RbLi2AcBiSb (#12) by mBEEF (remark: doubtful: it includes the strain energy of another functional's geometry) -> mixing energy relative to RbLi2AcBi2 and RbLi2AcSb2 in the P-3m1 structure 0.169 meV atom⁻¹